Simulation summary

Crystal  System  Theory  Remark  Initial-state Ga 1s binding energy relative to the average for gallium in the defect-free film [eV]  Initial-state chemical shift of the Ga 1s XPS binding energy from the same atom's defect-free value [eV]
amorphous phase of InGaZnO$_{4}$ (3 K/ps quench)  Ga atom (bonded to 4 O; 2.43 Å from the defect) at an O vacancy holding one H (charge -1; as H on metal; the missing O was bonded to 3 Ga; nearest metals Ga at 1.9 Å, Ga at 2.4 Å, Ga at 2.5 Å, Ga at 2.7 Å and Zn at 3.4 Å)  r2SCAN  not checked against measurements; a learned potential made the glass; it may ionize in a larger cell; metals trap two of the electrons, and in HSE06 such forms are almost never as stable as charge +1; without the cell's charged background, about 0.2 eV higher per unit of positive charge; with the core hole its sign may differ  0.09  0.12